Computed values

Within HSE06, Al at the Ge position neighboring Al at the Ge position in rutile germanium oxide [P42/mnm] (charge 0, spin 1, about Cs symmetry, nucleus: O with 1 Al at 1.98 Å and 2 Ge at 1.98 to 2.04 Å, 2.86 Å from the atom with the most spin) is found to have a spin-up minus spin-down p occupation in the atom's PAW sphere of 0.668 electrons.
perovskite BaTiO3 with 2 K for Ba and 2 Ta for Ti in 8 formula units (one quasi-random cell, stress-free, space group Cm, pseudocubic axes a ≤ b ≤ c) was studied in PBEsol on r2SCAN+rVV10 geometries (remark: not checked against measurements), where its avg. K Born effective charge (BEC, aa component) equals 1.19 e, its average Z*bb(K) equals 1.19 e, its average c-axis Born charge of potassium equals 1.19 e, its avg. Ba Born effective charge (BEC, aa component) equals 2.75 e, its average Z*bb(Ba) equals 2.75 e and its average c-axis Born charge of barium equals 2.82 e.
Within rev-vdW-DF2, WOF on the Si-terminated tetragonal WSi2(112) surface at an initial F coverage of 9.6 atoms/nm² (cell cross-section 1.24 nm^2) (remark: the surface itself rearranges; the layer rearranges into a higher form than its reference, and a lower one may exist; may include a further rebuilding of the surface) is found to have a Bader charge on the adsorbate (net) of -0.81 e, a Δφ on adsorption of 0.14 eV and a harmonic ν_max of the adsorbate of 648 cm-1.
substitutional In on the Si site near the a-SiO2/a-InGaZnO4 interface, model 2 (at a depth of 0.3 Å in amorphous SiO2 from interface 1, 4-fold coordinated by O) was studied in HSE06 (remark: one site in one model; includes a wider rearrangement of the stack; involves a charge at which the stack's own anions bond to each other; not converged with the cell's size; this method missed its lab check), where its ε(+1/0) − E_VBM, a-InGaZnO4 equals 0.49 eV, its trap depth below the conduction band of amorphous InGaZnO4, +1/0 transition equals 2.13 eV, its ε(+1/0) − E_VBM, a-SiO2 equals 1.95 eV and its trap depth below the conduction band of amorphous SiO2, +1/0 transition equals 5.53 eV.